DFT results

unsupported 6-cation-layer ZrO2 (001) slab cleaved from the monoclinic P21/c phase, 2×1 cell, bare, doped with 1 Ba for Zr and 1 O vacancy per 54 Å² cell, dopants in the second cation layer by LDA on r²SCAN+rVV10 geometries (remark: the same calculation in r2SCAN+rVV10 missed its lab check; includes a lasting rearrangement of the host; the doped film is only metastable with the dopants in the middle) -> segregation energy of barium relative to its mid-film position, negative means favorable -0.693 eV per Ba